Calculated properties

- Ga2O3 in the amorphous state, O atom (bonded to 3 Ga; 3.48 Å from the defect) at interstitial H (charge +1; as a hydroxyl; nearest metals Ga at 2.5 Å, Ga at 2.5 Å, Ga at 2.8 Å, Ga at 2.9 Å and Ga at 3.2 Å): r²SCAN (remark: not checked against measurements; a learned potential made the glass; includes a lasting rearrangement of the glass; without the cell's charged background, about 0.2 eV higher per unit of positive charge; with the core hole its sign may differ) initial-state contribution to the O 1s binding energy shift from the average over O atoms in the defect-free film 0.33 eV, O 1s binding energy shift without final-state effects, relative to the same atom in the absence of the defect -0.04 eV
- a-In–Ga–Zn–O with cation ratio In:Ga:Zn = 2:3:1, O atom (bonded to 2 In and 1 Ga; 3.84 Å from the defect) at interstitial H (charge -1; as H on metal; nearest metals In at 1.7 Å, In at 3.0 Å, Ga at 3.1 Å, Ga at 3.3 Å and Ga at 3.6 Å): r²SCAN (remark: not checked against measurements; a learned potential made the glass; usually not the lowest form at this charge; without the cell's charged background, about 0.2 eV higher per unit of positive charge; with the core hole its sign may differ) initial-state contribution to the O 1s binding energy shift from the average over O atoms in the defect-free film 0.04 eV, O 1s binding energy shift without final-state effects, relative to the same atom in the absence of the defect -0.04 eV
- In-Ga-O in the amorphous phase (In:Ga at. ratio 1:2), O atom (bonded to 1 In and 2 Ga; 3.60 Å from the defect) at an O vacancy (charge 0; the missing O was bonded to 2 In and 2 Ga; nearest metals In at 1.8 Å, Ga at 2.1 Å, Ga at 2.1 Å, In at 2.6 Å and Ga at 3.3 Å): r²SCAN (remark: not checked against measurements; a learned potential made the glass; with the core hole its sign may differ) initial-state contribution to the O 1s binding energy shift from the average over O atoms in the defect-free film -0.26 eV, O 1s binding energy shift without final-state effects, relative to the same atom in the absence of the defect -0.28 eV
- In-Zn-O in the amorphous phase (In:Zn at. ratio 2:1), O atom (bonded to 3 In and 1 Zn; 3.17 Å from the defect) at an O vacancy (charge 0; the missing O was bonded to 3 In and 1 Zn; nearest metals In at 1.7 Å, In at 2.2 Å, Zn at 2.3 Å, In at 2.7 Å and Zn at 3.4 Å): r²SCAN (remark: not checked against measurements; a learned potential made the glass; it may ionize in a larger cell; with the core hole its sign may differ) initial-state contribution to the O 1s binding energy shift from the average over O atoms in the defect-free film 0.09 eV, O 1s binding energy shift without final-state effects, relative to the same atom in the absence of the defect -0.24 eV
- amorphous In-Ga-Zn oxide (In:Ga:Zn = 1:4:1), O atom (bonded to 2 Ga and 2 Zn; 2.94 Å from the defect) at an O vacancy (charge 0; the missing O was bonded to 1 In, 2 Ga and 1 Zn; nearest metals Ga at 1.5 Å, Zn at 1.8 Å, In at 2.3 Å, Ga at 2.8 Å and Zn at 3.1 Å): r²SCAN (remark: not checked against measurements; a learned potential made the glass; with the core hole its sign may differ) initial-state contribution to the O 1s binding energy shift from the average over O atoms in the defect-free film -0.37 eV, O 1s binding energy shift without final-state effects, relative to the same atom in the absence of the defect 0.02 eV
- a-In–Ga–Zn–O with cation ratio In:Ga:Zn = 3:1:1, O atom (bonded to 3 In and 1 Zn; 2.44 Å from the defect) at interstitial H (charge +1; as a hydroxyl; nearest metals In at 2.4 Å, Zn at 2.5 Å, Zn at 2.6 Å, In at 2.6 Å and In at 2.6 Å): r²SCAN (remark: not checked against measurements; a learned potential made the glass; without the cell's charged background, about 0.2 eV higher per unit of positive charge; with the core hole its sign may differ) initial-state contribution to the O 1s binding energy shift from the average over O atoms in the defect-free film -0.05 eV, O 1s binding energy shift without final-state effects, relative to the same atom in the absence of the defect 0.06 eV